Within GGA-PBEsol, the solute Sb on the (111) surface of Cu (Fm-3m) (unreconstructed, with the A step (close-packed, with a square microfacet), on the vicinal (557) surface with terraces 12.4 Å wide, one Sb per 7.6 Å of step, with Sb in place of a top-layer Cu atom in the terrace's middle) (remark: converged only to about 0.04 eV) is found to have a change in work function (Φ − Φ_clean) of -0.06 eV.